| crystal | system | method | remark | result |
|---|---|---|---|---|
| Si0.5Ge0.5(100)-(2×1), with one Cl on each dimer atom | F atom (bonded to Si of the surface; F-surface Si 1.61 Å) of reacted F2 (split into 2 × F (on Si)), coverage 0.82 per nm² | HSE06 ΔSCF on r²SCAN+rVV10 geometries | not checked against measurements; one random arrangement of the alloy; other products may be lower | ΔBE(F 1s) vs. F bonded to F in F<sub>2</sub>(g) -5.65 eV |
| clean monoclinic HfO<sub>2</sub>(-111) slab | F atom (bonded to Si; F-Si 1.58 Å) of intact adsorbed SiF4, coverage 0.76 per nm² | HSE06 ΔSCF on r²SCAN+rVV10 geometries | not checked against measurements; at best metastable, as a reacted form is lower | F 1s binding energy shift relative to F bonded to Si in gas-phase SiF<sub>4</sub> -3.00 eV |
| uncovered (110) face of tungsten | F atom (in CF; bonded to C) of reacted CF2 (split into CF (on W) and F (on W)), coverage 0.88 per nm² | RPBE ΔSCF on r²SCAN+rVV10 geometries | not checked against measurements; other products may be lower | F 1s binding energy shift relative to F bonded to C in gas-phase CF<sub>2</sub> (work function of the adsorbate-free surface added) -5.50 eV |
| clean h-La<sub>2</sub>O<sub>3</sub>(0001) surface | F atom (bonded to 2 La of the surface) of reacted F2 (split into 2 × F (on La)), coverage 0.83 per nm² | r²SCAN ΔSCF on r²SCAN+rVV10 geometries | not checked against measurements; other products may be lower; a little less sure, as it converged slowly | ΔBE(F 1s) vs. F bonded to F in F<sub>2</sub>(g) -8.49 eV; final-state contribution to the F 1s core-level shift relative to F bonded to F in gas-phase F<sub>2</sub> -3.05 eV |
| bare C54-TiSi2(001) | F atom (bonded to C) of intact adsorbed CF, coverage 0.64 per nm² | r²SCAN ΔSCF on r²SCAN+rVV10 geometries | not checked against measurements; the thin slab distorts; the surface is metastable, as it has a lower form; at best metastable, as a reacted form is lower | F 1s binding energy shift relative to F bonded to H in gas-phase HF (work function of the adsorbate-free surface added) -5.07 eV; F 1s BE shift, initial-state part (adsorbate-free surface WF added, reference: F bonded to H in gas-phase HF) -0.12 eV; electronic relaxation part of the work-function-corrected fluorine 1s XPS shift vs. F attached to H in HF vapour (Φ of the adsorbate-free surface added) -4.95 eV |